Relaxed structures from a DFT study of an ordered monolayer of the alkyne C6H10 (Si-H* + R-C≡CH → Si-CH=CHR*, R = butyl) on Si(110), with one H on each top Si atom

They can include metastable forms, forms that only their symmetry keeps from distorting, and reference structures, such as a clean host or a free molecule. Many lattices were held, and may come from another functional. Learned potentials proposed many of the starting structures, and made any amorphous part.

A slab (12 C, 28 H and 20 Si atoms), relaxed in rev-vdW-DF2 with the first 8 atoms held:
60
Lattice="7.6873 0 0 0 5.4358 0 0 0 36" pbc="T T F"
H 0 0.874 1
H 3.844 0.874 1
H 1.922 3.203 1
H 5.766 3.203 1
Si 0 0 2.214
Si 3.844 0 2.214
Si 1.922 4.077 2.214
Si 5.766 4.077 2.214
Si 0.002 1.355 4.14
Si 3.841 1.354 4.147
Si 1.923 2.721 4.147
Si 5.764 2.719 4.138
Si 3.836 0.006 6.084
Si 1.931 4.061 6.09
Si 5.761 4.086 6.057
Si 0.012 5.431 6.065
Si 3.844 1.338 8.036
Si 0.001 1.377 7.97
Si 1.933 2.728 8.047
Si 5.758 2.702 7.957
Si 7.659 0.009 9.864
Si 5.793 4.033 9.872
Si 1.903 4.124 9.965
Si 3.895 5.408 9.976
H 7.589 0.838 11.121
H 5.878 3.151 11.093
C 4.101 0.96 11.563
H 3.733 1.994 11.61
H 1.461 2.128 11.584
C 1.658 3.208 11.592
C 4.674 0.459 12.671
H 5.054 4.86 12.672
C 1.636 3.836 12.78
H 1.818 4.921 12.824
H 1.143 2.104 13.935
H 4.514 2.242 13.854
C 4.803 1.182 13.98
C 1.381 3.172 14.099
H 5.861 1.165 14.314
H 7.004 3.795 14.346
H 2.879 0.539 14.729
H 2.311 3.203 14.704
C 0.266 3.84 14.914
H 0.502 4.916 15.041
C 3.932 0.524 15.063
H 4.208 4.89 15.146
H 7.498 2.132 16.158
H 3.766 2.255 16.349
C 0.084 3.197 16.29
C 4.034 1.184 16.437
H 5.736 3.899 16.639
H 5.083 1.158 16.782
H 1.054 3.201 16.821
C 6.717 3.901 17.142
H 2.074 0.55 17.157
H 6.997 4.953 17.322
C 3.131 0.509 17.47
H 3.401 4.883 17.592
H 6.59 3.416 18.123
H 3.208 0.991 18.458

A slab (12 C, 28 H and 20 Si atoms), relaxed in rev-vdW-DF2 with the first 8 atoms held:
60
Lattice="-3.8437 5.4358 0 -3.8437 -5.4358 0 0 0 36" pbc="T T F"
H -3.844 -4.562 1
H -5.766 -2.233 1
H -1.922 -2.233 1
H -3.844 0.874 1
Si -5.766 -1.359 2.214
Si -1.922 -1.359 2.214
Si -3.844 0 2.214
Si 0 0 2.214
Si -3.845 -4.08 4.142
Si -1.923 -2.718 4.135
Si -3.844 1.356 4.14
Si -1.923 2.719 4.138
Si -5.767 -1.36 6.063
Si -1.924 -1.361 6.059
Si -3.845 0.001 6.069
Si -0.003 0.001 6.074
Si -3.847 -4.079 8.007
Si -3.843 1.357 8
Si -5.768 2.712 7.98
Si -1.923 2.717 7.988
Si -5.773 -1.327 9.883
Si -1.933 -1.337 9.874
Si -3.859 0.01 9.934
Si -0.022 0.009 9.944
H -5.73 -2.167 11.132
H -1.923 -2.192 11.113
C -3.92 -4.44 11.54
C -3.896 1.06 11.487
H -3.249 1.947 11.495
H -3.265 -3.563 11.628
H -1.502 -0.206 12.549
H -5.316 -0.026 12.636
C -0.835 0.668 12.6
C -4.647 0.846 12.58
H -3.926 2.571 13.615
C -4.671 1.767 13.764
H -5.657 2.275 13.806
C -4.694 -4.039 13.909
H -3.953 -3.219 13.895
H -1.839 1.874 14.054
H -7.341 -0.112 14.907
H -1.391 -0.307 15.134
H -3.506 0.469 15.058
C -0.586 0.453 15.093
C -4.434 1.069 15.11
H -5.249 0.346 15.301
H -3.485 2.742 16.086
C -4.337 2.06 16.269
H -5.235 2.706 16.273
C -4.334 -4.262 16.437
H -3.487 -3.552 16.406
H -1.394 1.791 16.586
H -7.11 -0.414 17.489
C -0.32 0.214 17.614
C -4.18 1.384 17.63
H -1.184 -0.466 17.698
H -3.29 0.734 17.65
H -5.054 0.754 17.861
H -4.075 2.122 18.441
H -4.067 -4.682 18.569

A slab (12 C, 28 H and 20 Si atoms), relaxed in rev-vdW-DF2 with the first 8 atoms held:
60
Lattice="7.6873 0 0 0 5.4358 0 0 0 36" pbc="T T F"
H 0 0.874 1
H 3.844 0.874 1
H 1.922 3.203 1
H 5.766 3.203 1
Si 0 0 2.214
Si 3.844 0 2.214
Si 1.922 4.077 2.214
Si 5.766 4.077 2.214
Si 0 1.356 4.14
Si 3.844 1.355 4.141
Si 1.922 2.721 4.144
Si 5.765 2.721 4.144
Si 0.001 0.001 6.068
Si 3.844 0.001 6.07
Si 1.923 4.073 6.077
Si 5.767 4.074 6.077
Si 0.002 1.359 7.993
Si 3.847 1.36 7.995
Si 1.924 2.719 8.011
Si 5.769 2.721 8.011
Si 1.908 4.062 9.949
Si 5.753 4.063 9.949
Si 3.839 5.405 9.89
Si 7.683 5.406 9.89
H 0.026 0.811 11.139
H 3.867 0.808 11.141
C 1.869 3.037 11.519
C 5.715 3.036 11.518
H 2.504 2.142 11.552
H 6.356 2.144 11.551
C 1.134 3.311 12.611
C 4.975 3.306 12.606
H 0.483 4.198 12.633
H 4.318 4.188 12.626
H 1.79 1.599 13.716
H 5.634 1.597 13.715
C 4.965 2.467 13.849
C 1.122 2.47 13.852
H 0.105 2.057 14.005
H 3.948 2.053 14.005
H 6.363 3.711 14.942
H 2.52 3.709 14.952
C 1.525 3.254 15.109
C 5.368 3.257 15.103
H 4.672 4.107 15.244
H 0.829 4.104 15.254
H 2.245 1.543 16.215
H 6.091 1.553 16.217
C 1.55 2.391 16.371
C 5.394 2.4 16.369
H 0.555 1.935 16.522
H 4.401 1.943 16.522
H 2.963 3.611 17.495
H 6.804 3.63 17.486
C 1.959 3.176 17.616
C 5.801 3.194 17.609
H 1.264 4.011 17.806
H 5.105 4.029 17.793
H 1.973 2.541 18.515
H 5.816 2.564 18.512

A slab (12 C, 32 H and 30 Si atoms), relaxed in rev-vdW-DF2 with the first 12 atoms held:
74
Lattice="11.531 0 0 0 5.4358 0 0 0 36" pbc="T T F"
H 0 0.874 1
H 3.844 0.874 1
H 7.687 0.874 1
H 1.922 3.203 1
H 5.766 3.203 1
H 9.609 3.203 1
Si 0 0 2.214
Si 3.844 0 2.214
Si 7.687 0 2.214
Si 1.922 4.077 2.214
Si 5.766 4.077 2.214
Si 9.609 4.077 2.214
Si 3.848 1.357 4.141
Si 7.686 1.355 4.141
Si 11.529 1.359 4.135
Si 1.924 2.717 4.136
Si 5.767 2.723 4.145
Si 9.605 2.722 4.145
Si 3.847 0 6.068
Si 7.684 0.01 6.076
Si 1.924 4.076 6.059
Si 5.767 4.074 6.081
Si 9.604 4.076 6.079
Si 11.529 5.431 6.053
Si 0.002 1.353 7.97
Si 3.842 1.353 7.998
Si 7.687 1.373 8.004
Si 1.921 2.711 7.977
Si 5.755 2.73 8.026
Si 9.62 2.722 8.014
Si 1.911 4.055 9.903
Si 0.014 5.433 9.887
Si 3.811 5.431 9.924
Si 7.694 5.384 9.876
Si 5.738 4.093 9.964
Si 9.638 4.072 9.954
H 7.726 0.762 11.139
H 0.056 0.897 11.091
H 3.743 0.87 11.149
H 1.897 3.162 11.12
C 5.797 3.051 11.512
C 9.675 3.056 11.53
H 9.037 2.162 11.57
H 6.621 2.33 11.568
C 4.924 3.087 12.535
H 4.081 3.794 12.507
C 10.443 3.306 12.605
H 11.113 4.18 12.614
H 6.107 0.567 12.881
H 0.738 1.383 13.072
H 9.783 1.593 13.694
H 7.085 1.766 13.739
C 4.962 2.187 13.738
C 6.13 1.206 13.783
H 4.005 1.626 13.765
C 10.512 2.416 13.812
C 0.387 1.825 14.023
H 7.346 4.183 14.088
H 1.1 2.636 14.266
H 2.144 5.112 14.323
H 4.949 2.81 14.656
H 10.219 2.978 14.721
H 11.208 5.409 14.872
C 6.136 0.305 15.017
C 7.327 4.78 15.016
C 0.422 0.755 15.116
H 5.19 5.167 15.052
H 8.279 5.335 15.069
C 1.802 0.117 15.276
H 2.552 0.863 15.584
H 6.152 0.924 15.934
H 7.296 4.085 15.87
H 1.796 4.752 16.033
H 0.098 1.196 16.077

A slab (12 C, 32 H and 30 Si atoms), relaxed in rev-vdW-DF2 with the first 12 atoms held:
74
Lattice="-7.6873 5.4358 0 -3.8437 -5.4358 0 0 0 36" pbc="T T F"
H -3.844 -4.562 1
H -5.766 -2.233 1
H -1.922 -2.233 1
H -7.687 0.874 1
H -3.844 0.874 1
H -5.766 3.203 1
Si -5.766 -1.359 2.214
Si -1.922 -1.359 2.214
Si -7.687 0 2.214
Si -3.844 0 2.214
Si 0 0 2.214
Si -5.766 4.077 2.214
Si -3.845 -4.085 4.146
Si -5.766 -2.719 4.138
Si -1.926 -2.718 4.138
Si -7.687 1.358 4.136
Si -3.845 1.354 4.144
Si -5.765 2.72 4.137
Si -9.604 -1.359 6.063
Si -5.764 -1.365 6.063
Si -1.925 -1.365 6.064
Si -7.683 0.004 6.06
Si -3.844 0 6.077
Si -7.689 5.432 6.079
Si -3.849 -4.094 8.019
Si -5.767 -2.731 7.985
Si -1.936 -2.724 7.986
Si -3.842 1.344 8.018
Si -7.685 1.377 7.975
Si -5.753 2.725 7.99
Si -1.918 -1.365 9.901
Si -9.599 -1.332 9.897
Si -5.767 -1.329 9.868
Si -7.682 0.021 9.887
Si -3.844 -0.009 9.958
Si -7.691 5.417 9.955
H -5.79 -2.158 11.122
H -1.892 -2.224 11.137
H -7.663 0.91 11.105
H -5.724 3.233 11.12
C -3.928 1.025 11.52
C -3.951 -4.491 11.554
H -3.262 1.897 11.586
H -4.911 -3.995 11.748
H -9.694 0.578 12.306
H -5.483 -0.007 12.531
C -4.773 0.835 12.55
C -10.667 1.063 12.476
H -6.652 2.754 12.999
H -4.755 -2.34 13.179
H -4.157 2.579 13.612
C -3.061 -3.559 13.735
H -2.303 -2.752 13.656
C -4.874 1.747 13.736
C -6.29 2.312 13.944
C -4.423 -2.945 14.044
H -5.174 -3.75 14.164
H -6.988 1.485 14.186
H -8.11 4.41 14.322
H -10.41 1.256 14.59
H -6.196 -0.917 14.743
H -4.573 1.205 14.655
H -9.471 -1.253 14.783
C -6.335 3.372 15.044
H -3.692 -1.231 15.136
C -4.415 -2.054 15.287
C -7.73 3.958 15.254
C -5.796 -1.48 15.603
H -8.444 3.179 15.564
H -6.514 -2.284 15.832
H -5.964 2.935 15.99
H -7.731 4.739 16.031
H -4.047 -2.632 16.156
H -5.767 -0.798 16.467

A slab (12 C, 32 H and 30 Si atoms), relaxed in rev-vdW-DF2 with the first 12 atoms held:
74
Lattice="11.531 0 0 0 5.4358 0 0 0 36" pbc="T T F"
H 0 0.874 1
H 3.844 0.874 1
H 7.687 0.874 1
H 1.922 3.203 1
H 5.766 3.203 1
H 9.609 3.203 1
Si 0 0 2.214
Si 3.844 0 2.214
Si 7.687 0 2.214
Si 1.922 4.077 2.214
Si 5.766 4.077 2.214
Si 9.609 4.077 2.214
Si 3.842 1.36 4.136
Si 7.691 1.353 4.146
Si 11.528 1.354 4.146
Si 1.918 2.72 4.14
Si 5.769 2.717 4.134
Si 9.61 2.722 4.141
Si 7.692 0 6.082
Si 11.528 0.003 6.082
Si 1.917 4.075 6.069
Si 5.766 4.082 6.05
Si 9.611 4.067 6.077
Si 3.84 5.435 6.057
Si 0.007 1.343 8.028
Si 3.843 1.365 7.974
Si 7.675 1.356 8.019
Si 1.921 2.719 7.997
Si 5.762 2.724 7.966
Si 9.609 2.704 8.006
Si 3.852 0.019 9.898
Si 1.953 4.078 9.921
Si 5.749 4.077 9.881
Si 9.596 4.127 9.883
Si 7.653 0.005 9.958
Si 0.025 5.414 9.966
H 3.868 0.908 11.117
H 2.029 3.21 11.149
H 5.708 3.172 11.081
H 9.558 3.309 11.144
C 11.522 1.029 11.509
C 7.615 0.993 11.552
H 10.705 1.759 11.571
H 8.287 1.859 11.631
H 1.718 0.283 12.48
C 0.882 0.998 12.516
C 6.821 0.738 12.607
H 6.119 5.326 12.576
H 11.235 3.523 12.858
H 5.108 2.776 13.09
C 0.881 1.918 13.703
H 1.838 2.481 13.688
C 6.758 1.589 13.841
H 10.29 2.335 13.766
H 7.536 2.373 13.782
C 11.244 2.897 13.77
C 5.379 2.25 14.024
H 10.025 5.364 14.095
H 4.609 1.469 14.173
H 3.744 4.479 14.367
H 0.927 1.314 14.632
H 6.983 0.978 14.739
C 11.274 3.818 14.989
H 6.154 3.986 15.043
H 0.682 4.402 14.98
C 10.072 4.763 15.019
H 9.128 4.196 15.089
C 5.346 3.244 15.186
C 4.004 3.967 15.309
H 3.189 3.261 15.536
H 10.113 0.019 15.876
H 11.301 3.211 15.914
H 5.578 2.719 16.131
H 4.022 4.724 16.11
